Q: What does r2SCAN give for Nb5Si3B(11-22) surface [P63/mcm]?
A: The surface energy γ is 2.46 J/m².

Task: estimate the r2SCAN result for the (114) surface of Sc3Ag4Al4 [Immm].
Answer: surface energy γ 1.24 J/m²